Computed values

We ran r²SCAN on Fe3Al in R-3m and found that its modulus of rigidity is 80 GPa and its tensile modulus is 207 GPa. In experiments on Fe3Al (DO3, Fm-3m), the Young's modulus is 140 GPa (listed for Cr-containing Fe3Al (about 5% Cr, minor Mo, Nb, Zr, B)).
We ran r²SCAN on Be₁₆Si₁₆BiAs₃₁ in C2 and found that its highest hole effective mass in any crystal direction is 0.73 m₀, its vertical energy spacing from the valence band edge to the next band below is 0.05 eV, its minimum VB1–VB2 splitting over states near the VBM is 0.01 eV and its depth of the highest opposite-spin valence state below the valence band maximum is 0.00 eV.
When the (001) facet of RbGe₃As₃ in Pnma is calculated with r²SCAN+rVV10, the VBM depth below vacuum is 2.85 eV.
When SnZn₂O₄ in P4₁22 is calculated with HSE06, the calculated minimum vertical gap between the valence and conduction bands is 3.28 eV, the volumetric mass density is 6.40 g cm⁻³ and the decomposition energy ΔE_d (compound minus competing phases) is 8 meV per atom. Experiment gives SnZn2O4 (spinel, Fd-3m) a density of 6.393 g/cm³ (X-ray density).
When ordered AgGa₀.₅Al₀.₅Se₂ in I4̄ is calculated with r²SCAN+rVV10, the enthalpy of formation is -0.61 eV per atom.
We ran r²SCAN on ZnSrBaTeO₆ in F4̄3m and found that its volumetric mass density is 6.54 g cm⁻³, its decomposition energy ΔE_d (compound minus competing phases) is 24 meV per atom and its cohesive energy per atom is 4.66 eV per atom.
We ran r²SCAN on Rh₂P in Fm3̄m and found that its volumetric mass density is 9.42 g cm⁻³, its decomposition energy ΔE_d (compound minus competing phases) is -213 meV per atom, its cohesive energy per atom is 5.59 eV per atom and its DOS at the Fermi level is 0.30 per eV per atom. As measured, it has a density of 9.13 g/cm³ (cubic).
When W5Mo3 in P4/mmm is calculated with r²SCAN+rVV10, the calculated band gap is 0.00 eV.
When a Zn atom occupying a Si lattice site in ordered BeGe₀.₅Si₀.₅N₂ in I4̄ is calculated with the study of a defect (r²SCAN, against HSE06's band edges, with one trapped carrier's self-interaction removed), the defect formation energy (DFE) with E_F at the center of the band gap, under defect-favoring growth conditions is 3.12 eV.
We ran PBEsol on Li3Nd3Te2O12 in Ia-3d (remark: 4f levels left out) and found that its calculated band gap is 3.32 eV.
We ran band alignment in G0W0 (on r²SCAN's bands) on the (100) facet of ZnTbCsSe₃ in Cmcm (remark: 4f levels left out) and found that its ionization energy (G0W0) is 5.84 eV and its G0W0 electron affinity is 2.05 eV.
We ran r²SCAN on gamma-Zn₈Ag₅ and found that its enthalpy of formation is -0.03 eV per atom. Measurements on Zn8Ag5 (I-43m) find a formation enthalpy of -59.8 kJ/mol (γ-brass, 298 K).
When 4H-SiC in P63mc is calculated with the study of doping limits (r²SCAN, against HSE06's band edges), the n-type doping limit (E_CBM − E_F) is -1.26 eV, the p-type doping limit above the VBM is -0.67 eV and the lesser of the p-type doping limit above E_V and the n-type doping limit below E_C is -1.26 eV.
When HfAg₈Ge₃Se₄S₈ in Cm is calculated with r²SCANh, the enthalpy of formation is -0.44 eV per atom.
When the (101) facet of ZrLa₂O₅ in Pnma is calculated with r²SCAN, the VBM depth below vacuum is 5.21 eV.
We ran r²SCAN+U on α-VNaO₃ in C2/c and found that its volumetric mass density is 2.92 g cm⁻³ and its decomposition energy ΔE_d (compound minus competing phases) is -44 meV per atom. In experiments on it, the density is 2.91 g/cm³ (α, monoclinic, single crystal, directly measured).